DFT results

RPBE predicts that Mg at the Σ11 (332) symmetric tilt grain boundary about [1$\bar{1}$0] in bcc Mo (one impurity atom per 0.93 nm²) (remark: only its sign in r2SCAN was checked against measurements) has a solute-induced change in the work of separation per solute atom in the Rice-Wang model, lowest-energy site on either fracture surface (negative = embrittling) of -1.42 eV.
RPBE gives W solute atom at the [1$\bar{1}$0]-axis Σ11 symmetric tilt CSL boundary on the (113) plane of fcc Cu (one impurity atom per 0.85 nm²) (remark: only its sign in r2SCAN was checked against measurements) a free-surface minus interface segregation energy per solute atom (Rice-Wang, negative = embrittling), with the solute at its as-cleaved surface site of 1.45 eV.
DFT (r2SCAN) gives the (21$\bar{3}$1) twin boundary in hcp Ru with H solute (one impurity atom per 0.93 nm²) (remark: only its sign was checked against measurements; the host has moments that may be an artifact) a solute-induced change in the work of separation per solute atom in the Rice-Wang model, lowest-energy site on either fracture surface (negative = embrittling) of -0.56 eV and a Δ(2γ_int), solute at its most stable site on either fracture surface of -0.10 J m⁻².